DFT results

Y₃O₄Br (space group Cmcm) by DFT (r2SCAN) => magnetization M 0.00 μB per atom
GeW18O38 (space group P3) by r²SCAN+U => magnetization M 0.00 μB per atom
Zn₇Pd₈ (space group Immm) by DFT (r2SCAN) => magnetization M 0.00 μB per atom
ThGeO4 (space group I41/amd) by hybrid DFT (HSE06) => magnetization M 0.00 μB per atom